First-principles data

pristine am-InGaZnO4 surface, surface Zn atom (bonded to 3 O, and to N of the adsorbate; 1.4 Å below the adsorbate-free surface's top heavy atom) beside intact adsorbed Ta(NMe2)5, coverage 0.86 per nm² / r2SCAN ΔSCF on r2SCAN+rVV10 geometries (remark: its lab check passed, but had no case like this; one small patch, and a learned potential made the glass; partly dissociated, with a bond stretched by over 18%; its calibration, in a metal, may not carry over; at best metastable, as a reacted form is lower; a bond of the surface opens) / core-level Zn 2p3/2 binding energy (from the vacuum level of the adsorbate-free surface, calibrated to one measured line) 1026.86 eV